Computed values

We ran PBEsol on Al incorporated on the W sublattice (Al_W) in WSi2 in I4/mmm, tetragonal (remark: not checked against measurements) and found that its ΔE_f relative to the most stable Al site (W-rich limit set by E_f = 0 for a native defect) is 6.98 eV, its ΔE_f relative to the most stable Al site (Si-rich limit set by E_f = 0 for a native defect) is 0.00 eV and its relative formation energy of Al (most stable site = 0) at chemical potentials midway between the two limits is 3.03 eV. When Al on Rh's site in RhSi in Pnma is calculated with PBEsol (remark: not checked against measurements), the ΔE_f relative to the most stable Al site (Rh-rich limit set by E_f = 0 for a native defect) is 4.82 eV, the ΔE_f relative to the most stable Al site (Si-rich limit set by E_f = 0 for a native defect) is 0.00 eV and the relative formation energy of Al (most stable site = 0) at chemical potentials midway between the two limits is 1.81 eV. We ran PBEsol on Al on V's site in VSi2 in P6222 (remark: not checked against measurements) and found that its ΔE_f relative to the most stable Al site (V-rich limit set by E_f = 0 for a native defect) is 3.68 eV, its ΔE_f relative to the most stable Al site (Si-rich limit set by E_f = 0 for a native defect) is 0.00 eV and its relative formation energy of Al (most stable site = 0) at chemical potentials midway between the two limits is 1.02 eV. When Al incorporated on the Ni sublattice (Al_Ni) in NiSi in Pnma, orthorhombic is calculated with PBEsol (remark: not checked against measurements), the ΔE_f relative to the most stable Al site (Ni-rich limit set by E_f = 0 for a native defect) is 3.67 eV, the ΔE_f relative to the most stable Al site (Si-rich limit set by E_f = 0 for a native defect) is 0.00 eV and the relative formation energy of Al (most stable site = 0) at chemical potentials midway between the two limits is 1.61 eV. We ran PBEsol on Al incorporated on the Si sublattice (Al_Si) in NbSi2 in P6222, hexagonal (remark: not checked against measurements) and found that its ΔE_f relative to the most stable Al site (Nb-rich limit set by E_f = 0 for a native defect) is 0.00 eV, its ΔE_f relative to the most stable Al site (Si-rich limit set by E_f = 0 for a native defect) is 1.62 eV and its relative formation energy of Al (most stable site = 0) at chemical potentials midway between the two limits is 0.00 eV. We ran RPBE on Al incorporated on the Si sublattice (Al_Si) in CoSi in P213, cubic (remark: not checked against measurements) and found that its ΔE_f relative to the most stable Al site (Co-rich limit set by E_f = 0 for a native defect) is 0.00 eV, its ΔE_f relative to the most stable Al site (Si-rich limit set by E_f = 0 for a native defect) is 0.00 eV and its relative formation energy of Al (most stable site = 0) at chemical potentials midway between the two limits is 0.00 eV.